Task: estimate the HSE06 hybrid DFT result for Fe at the Al position in chalcopyrite copper aluminium disulphide [I-42d] (sublattice concentration 1/8) (remark: doubtful: it includes the strain energy of another functional's geometry).
Answer: substitution energy 1.80 eV

Task: estimate the DFT (PBEsol) result for the anti-K2NiF4-type K₄OBr₂ (100) surface (film thickness 5.1 Å).
Answer: ionization potential 2.71 eV

Q: What does DFT (PBEsol) give for HgAu₄Hf [C2/m]?
A: The lattice constant a is 9.239 Å, the lattice constant b is 3.689 Å, the lattice constant c is 6.823 Å, the density is 17.69 g/cm³, the mean distance to the nearest neighbour is 2.859 Å and the β of the conventional cell is 109.6 °.

Task: estimate the HSE06 hybrid DFT result for a thin (001)-oriented layer of RhTa (~11 Å thick ({0001} of the parent hexagonal lattice), outermost Rh replaced by Co).
Answer: theoretical band gap 0.00 eV

Task: estimate the r2SCAN meta-GGA result for CoNi3Ag2Sb8 [Cm] (remark: doubtful: it includes the strain energy of another functional's geometry).
Answer: formation energy -0.03 eV/atom

Q: What does DFT (PBEsol) give for Sc at the Cu position in infinite-layer CuCaO₂ (sublattice concentration 1/8)?
A: The density of states within about 0.4 eV of the Fermi level is 0.153 states/eV per atom.

Task: estimate the r2SCAN meta-GGA result for Sb at the Te position (site 3 of 3) in SnHfS₂Te₂ [Cm] (sublattice concentration 1/12) (remark: doubtful: the average over energy may be far from the value at the Fermi level itself, and can even change the other way).
Answer: density of states within about 0.4 eV of the Fermi level 0.221 states/eV per atom

Task: estimate the r2SCAN meta-GGA result for Br at the Se position (4-fold site) in Ti₃Se₄ [P6₃/m] (sublattice concentration 1/16).
Answer: lattice constant a 9.882 Å, lattice constant c 3.591 Å, mean distance from the doped site to its 4 nearest neighbours 2.703 Å and change in volume per atom 0.359 %

Task: estimate the AM05 result for Y₂P₂TeSe [P-1] (remark: doubtful: it includes the strain energy of another functional's geometry).
Answer: formation energy -1.27 eV/atom

Q: What does r²SCAN+rVV10 give for the (010) surface of Mg2ZrO4 [C2/m] (8.3 Å film)?
A: The electron affinity is 2.34 eV.

Task: estimate the r2SCAN meta-GGA result for the Au₅MgSr (100) surface [I-4m2] (film thickness 3.6 Å).
Answer: mean distance to the nearest neighbour 2.825 Å, distance between the film's outermost nuclei 2.765 Å and shortest distance between two atoms 2.688 Å

Q: What does r²SCAN+rVV10 give for Al at the Zn position in ZnCa [R-3m] (sublattice concentration 1/14)?
A: The density of states within about 0.4 eV of the Fermi level is 0.681 states/eV per atom.

Task: estimate the DFT (PBEsol) result for Pt substituting for Y in rock-salt YN [Fm-3m] (1 in 16) (remark: doubtful).
Answer: net spin moment of the cell 0.407 μB and largest spin moment on one atom 0.201 μB

Q: What does rVV10 give for Mo2VSe6 [Cm]?
A: The lattice constant a is 12.94 Å, the lattice constant b is 3.365 Å, the lattice constant c is 10.07 Å, the density is 6.300 g/cm³, the mean distance to the nearest neighbour is 2.539 Å and the β of the conventional cell is 120.5 °.

Task: estimate the PET-OMat-S (machine-learned potential) result for the cobalt monogermanide (001) surface [Pnma] (film thickness 6.0 Å).
Answer: surface energy 1.58 J/m2

Q: What does HSE06 hybrid DFT give for the AlIn₂N₃ (100) surface [I-4m2] (film thickness 5.1 Å)?
A: The electron affinity is 4.21 eV.